{"compound": "cubic zinc telluride", "space_group": "F-43m, no. 216", "system": "Pd-on-Zn substitution", "method": "HSE06", "remark": "a charge may not be stable", "maximum stable charge state [e]": 1}
{"compound": "a single C adatom on bare cubic TaN(100), distorted", "method": "rev-vdW-DF2", "remark": "the adatom is metastable, as it's lower once it enters or rearranges the surface; a soft, vacancy-free slab, unlike the real crystal", "adatom–N bond length (shortest) at the most stable site [Å]": 1.38, "height h at the preferred adsorption site, above the top atom of the clean surface [Å]": 0.34, "Bader charge at the lowest-energy site [e]": -0.68, "unsigned Hirshfeld spin moment of the adatom in its ground-state adsorption site [μB]": 0.00}
{"compound": "amorphous indium zinc oxide with an atomic In:Zn ratio of 1:1", "system": "In atom (bonded to 6 O; 3.71 Å from the defect) at an O vacancy (charge +2; the missing O was bonded to 2 In and 2 Zn; nearest metals Zn at 2.1 Å, In at 2.3 Å, Zn at 2.5 Å, In at 3.0 Å and In at 3.6 Å)", "method": "r2SCAN", "remark": "such values missed their lab check, which had only other elements; a learned potential made the glass; includes a lasting rearrangement of the glass", "quadrupole coupling constant C_Q of ¹¹⁵In [MHz]": 157, "η (EFG)": 0.83}
{"compound": "amorphous SiO2 with 4.1 OH per nm²", "system": "band of the symmetric Si-O stretch of O bonded to C and Si (mixed with the Si-C stretch of CH2 bonded to C and Si; one mode per cell) at the reacting site after the step O-H* + Si(nPr)(OMe)3 → O-Si(nPr)(OMe)2* + MeOH, 1.5 nm² cell", "method": "PBEsol", "remark": "not checked against measurements; one small patch, and a learned potential made the glass; another conformer than in r2SCAN+rVV10; the product may have lower forms", "IIR per cell (E ⊥ surface) [km/mol]": 60}
{"compound": "amorphous InGaZnO4", "system": "Ga atom (neighbours O at 1.83, 1.83 and 1.87 Å; nearest metal Zn at 2.91 Å; 2.07 Å from the defect) at an O vacancy holding one H (charge 0; as H on metal; the missing O was bonded to 1 Ga and 3 Zn; nearest metals Zn at 1.7 Å, Zn at 1.9 Å, Ga at 2.1 Å, Zn at 2.2 Å and In at 3.4 Å)", "method": "HSE06 on r2SCAN geometries", "remark": "not checked against measurements; a learned potential made the glass; it may ionize in a larger cell; this method's Ga and In couplings were 30 to 70% too small in two measured radicals; the isotropic part lacks core polarization; this form is never the stable one in HSE06", "⁶⁹Ga isotropic hyperfine coupling constant [MHz]": 517, "⁶⁹Ga principal hyperfine coupling (smallest in magnitude) [MHz]": 482, "intermediate-magnitude principal value of the ⁶⁹Ga hyperfine tensor [MHz]": 485, "⁶⁹Ga HFC tensor principal value of greatest magnitude [MHz]": 583}
{"compound": "clean GaP(110) slab", "system": "etch step HCl(g) → Cl (on 1 Ga) + H (on 1 P) (HCl splitting its H-Cl bond, starting over Ga and P), 1.25 nm² slab cell", "method": "HSE06-D3(BJ)//r2SCAN+rVV10", "remark": "not checked against measurements", "initial-state adsorption energy E_ads (negative values indicate binding) [eV]": -0.39, "reaction energy referenced to the separated reactants [eV]": -1.42, "ΔE of the same dissociation (separated reactants → most stable product found, not necessarily bonded as written) [eV]": -1.63}
{"compound": "otherwise H-covered Si(110)", "system": "reaction F* + H* → HF(g) (recombinative desorption) at two top atoms that face each other across a trough (Si-F and Si-H), 1.25 nm² cell", "method": "HSE06-D3(BJ)//r2SCAN+rVV10", "remark": "not checked against measurements", "energy change of reaction, final state = separated products [eV]": 3.15, "reaction energy, final state = products on the surface before desorption [eV]": 3.17, "product desorption energy [eV]": -0.02}
{"compound": "amorphous indium zinc oxide with an atomic In:Zn ratio of 5:1", "system": "O atom (bonded to 3 In and 1 Zn; 3.43 Å from the defect) at an O vacancy holding two H (charge 0; as two H on metals; the missing O was bonded to 3 In; nearest metals In at 1.8 Å, In at 2.2 Å, In at 2.3 Å, In at 3.1 Å and In at 3.3 Å)", "method": "LAK on r2SCAN geometries", "remark": "such values missed their lab check; a learned potential made the glass; includes a lasting rearrangement of the glass", "C_Q (e²qQ/h) of ¹⁷O [MHz]": -1.15}
{"compound": "the reaction RuF5* → RuF4* + F* on Ru(0001) precovered with 13.8 Al per nm²", "system": "1.02 nm² cell", "method": "harmonic transition-state theory on RPBE//rev-vdW-DF2", "remark": "may be too fast, as any rise to the separated fragments isn't counted; further bonds break past the saddle", "log10 of the reactive sticking coefficient at 300 °C": 0.0}
{"compound": "Mg on Hf's site near the interface of monoclinic HfO2(001) on amorphous SiO2", "system": "1.2 Å into the monoclinic HfO2 from interface 2, at a site bonded to 7 O", "method": "HSE06", "remark": "one site in one model; involves a charge at which the stack's own anions bond to each other; this method missed its lab check; includes rebonding", "ΔQ between the relaxed geometries of charge states +2 and 0 [amu^½ Å]": 9.4}
{"compound": "amorphous In-Ga-Zn oxide (In:Ga:Zn = 4:1:1)", "system": "O atom (neighbours Zn at 1.91 Å (which has 4 O), In at 2.07 Å (5 O), In at 2.15 Å (4 O); 3.46 Å from the defect) at an O vacancy (charge 0; the missing O was bonded to 3 In and 1 Zn; nearest metals In at 1.9 Å, In at 2.2 Å, Zn at 2.5 Å, In at 2.6 Å and Ga at 3.2 Å)", "method": "LAK with a full core hole on r2SCAN geometries", "remark": "such values missed their lab check; a learned potential made the glass", "change in oxygen K-edge X-ray absorption onset energy from that of the same atom without the defect [eV]": -0.80, "O K-edge NEXAFS centroid shift referenced to the same atom without the defect [eV]": 0.29}
{"compound": "bare m-HfO2(-111) surface", "system": "one impact of a neutral 25 eV Kr atom, 0° off-normal, 0 K slab, initial line of flight 0.80 Å from O (z = 1.2 Å) and 1.59 Å from Hf (z = 1.2 Å), depth z positive into the slab from the outermost host atom", "method": "r2SCAN molecular dynamics", "remark": "one trajectory, not a mean", "slab kinetic energy at 1.3 fs [eV]": 0.00, "slab kinetic energy at 9.8 fs [eV]": 0.00, "slab kinetic energy at 18.4 fs [eV]": 0.00, "slab kinetic energy at 27 fs [eV]": 0.05, "slab kinetic energy at 35.7 fs [eV]": 0.96, "slab kinetic energy at 47.2 fs [eV]": 5.91}
{"compound": "amorphous indium zinc oxide with an atomic In:Zn ratio of 1:5", "system": "O atom (bonded to 4 Zn; 3.06 Å from the defect) at interstitial H (charge -1; as H on metal; nearest metals Zn at 1.7 Å, Zn at 1.7 Å, Zn at 2.6 Å, In at 2.6 Å and In at 3.3 Å)", "method": "LAK on r2SCAN geometries", "remark": "such values missed their lab check; a learned potential made the glass; usually not the lowest form at this charge", "C_Q (e²qQ/h) of ¹⁷O [MHz]": -2.46}
{"compound": "amorphous gallium zinc oxide with an atomic Ga:Zn ratio of 1:1", "system": "Ga atom (bonded to 4 O; 3.85 Å from the defect) at interstitial H (charge -1; as a hydroxyl; nearest metals Zn at 2.4 Å, Zn at 2.5 Å, Ga at 2.6 Å, Zn at 2.7 Å and Ga at 2.9 Å)", "method": "r2SCAN", "remark": "such values missed their lab check; a learned potential made the glass; metals trap two of the electrons", "gallium-71 quadrupolar coupling C_Q [MHz]": 14.0, "η (EFG)": 0.53}
{"compound": "corundum (aluminum oxide)", "system": "Ca-on-Al substitution next to a Ge-on-Al substitution, charge +2, spin 1, about C1 symmetry, nucleus: O with 3 Al at 1.86 to 1.94 Å, 1 O at 2.13 Å and 1 Ca at 2.15 Å, 5.82 Å from the atom with the most spin", "method": "DD-PBE0 on HSE06 geometries", "isotropic hyperfine interaction with the oxygen-17 nucleus [MHz]": -36.9, "anisotropic ¹⁷O hyperfine coupling constant b (A∥ = a + 2b) [MHz]": -37.1, "e²qQ/h for ¹⁷O [MHz]": -7.10, "atomic spin population (Voronoi partitioning) [electrons]": 0.443}
{"compound": "rutile TiO2", "space_group": "P42/mnm", "system": "Au on Ti's site, net spin 1 μB at charge 0 and 0 μB at charge -1, in a metastable form at charge 0 and -1", "method": "r2SCAN", "remark": "one charge is never the lowest (negative U); depends on the cell's size; a lower state was found", "mass-weighted atomic displacement between the relaxed 0 and -1 charge states [amu^½ Å]": 1.06, "peak atomic displacement for the 0/-1 charge-state pair [Å]": 0.11}
{"compound": "zincite (zinc(II) oxide)", "system": "Na-on-Zn substitution next to a missing O atom, overall spin moment 0 μB when the defect charge is +1, 1 μB when it is 0", "method": "DD-r2SCAN", "remark": "one charge is never the lowest (negative U); from an extrapolated curve; such values missed their lab check", "Franck–Condon relaxation energy in charge state 0 after a vertical transition from charge state +1 [eV]": 1.08, "S (q = 0, from the q = +1 geometry)": 60}
{"compound": "the aqueous equilibrium [Ba(H2O)9]²⁺ + Cl⁻ ⇌ [BaCl(H2O)7]⁺ + 2 H2O", "method": "ωB97M-V/C-PCM//B3LYP-D4 with no outer waters", "remark": "the same calculation in ωB97M-V/SMD missed its lab check", "log stability constant (log₁₀ K) at 25 °C": 2.2}
{"compound": "TiSi2(001) (Strukturbericht C54, clean surface)", "system": "F atom (bonded to C; one of 7 alike) of intact adsorbed octafluorocyclobutane, surface concentration Γ = 0.64 nm⁻²", "method": "r2SCAN ΔSCF on r2SCAN+rVV10 geometries", "remark": "not checked against measurements; the thin slab distorts; the surface is metastable, as it has a lower form; at best metastable, as a reacted form is lower; a charge-transfer final state, so the main line may lie higher", "ΔBE(F 1s) vs. F bonded to C in C4F8(g) (adsorbate-free surface work function Φ added) [eV]": -1.98, "electronic relaxation part of the work-function-corrected fluorine 1s XPS shift vs. F attached to C in C4F8 vapour (Φ of the adsorbate-free surface added) [eV]": -2.26}
{"compound": "isolated Au atom adsorbed at the B-type ledge of Pd(111) (triangular microfacet geometry)", "method": "PBEsol", "remark": "the same calculation in r2SCAN+rVV10 missed its lab check on metal adatoms; the program warned about an electronic state", "adatom adsorption energy at the lower step edge, referenced to the isolated atom (negative if bound) [eV]": -3.835}
{"compound": "CHOH adsorbed on Ir(111) precovered with 7.8 Cl per nm²", "system": "1.03 nm² cell", "method": "r2SCAN+rVV10//rev-vdW-DF2", "remark": "the same calculation in rev-vdW-DF2 missed its lab check on clean surfaces; the layer rearranges into a higher form than its reference, and a lower one may exist; the search may have missed a lower arrangement of the layer", "formation energy taking CH4(g), H2O(g) and H2(g) as reference states [eV]": 1.17, "change in adsorbate binding energy from the clean surface (positive = weakened, negative = strengthened) [eV]": 0.20}
{"compound": "N on C's site with added H near the interface of nitrided SiO2 on the polar faces of 4H-SiC", "system": "interface 1 of nitrided SiO2 on Si-face 4H-SiC (0001), 3.8 Å into the 4H-SiC", "method": "HSE06", "remark": "one site in one model; shallow levels aren't counted; its depth differs with its charge", "lowest-formation-energy charge state with the Fermi level at the valence band edge of 4H-SiC [e]": 2, "equilibrium defect charge with EF aligned to the bottom of the conduction band of 4H-SiC [e]": 0.00}
{"compound": "monoclinic As2Se3", "space_group": "P21/c", "system": "Sb on As's site, on the 4e site with 3 Se neighbours at a mean 2.43 Å", "method": "DD-RSH-CAM", "sole stable charge state [e]": 0.00}
{"compound": "Cl diffusion along the coincidence interface of Mo(110) with bcc Ta(110)", "system": "coincidence lattice with 9:8 surface cells, θ = 19.5°, ε(Ta) = 1.1%, 1.1%", "method": "r2SCAN", "remark": "this method missed its lab check; an idealized interface; metastable, as the host can rebuild around the defect; the defect probably lies lower away from the interface; an atom of the conductor has entered the other material", "ΔE for moving the solute from its most stable bulk Mo site to the segregation site (negative = downhill) [eV]": -1.85}